Computed values

Within GGA-PBEsol, Cu2SnCl6 (R3) is found to have an electron band mass of 0.42 m₀.
Within GFN1-xTB (tight binding), ordered NbSe1.75S0.25 (P3m1) (remark: doubtful: it relaxed to a cell whose proportions differ from the given one's by over 8%) is found to have a mean density of states in a window of roughly ±0.4 eV centred on E_F of 1.047 states/eV per atom, a highest Γ-point phonon frequency of the simulation cell of 342.3 cm^-1 and an E_mix (ref. NbSe2 and NbS2, both P-3m1) of -34.58 meV/atom.